rhombohedral LaNaTe2 (R-3m); DFT-r2SCAN; ε_∞ (isotropic average): 6.291; orientationally averaged refractive index in the long-wavelength limit: 2.508
FrCsAgGaF6 (F-43m); DFT-r2SCAN; ε_∞ (isotropic average): 2.579; orientationally averaged refractive index in the long-wavelength limit: 1.606; optical birefringence (extraordinary minus ordinary): 0.000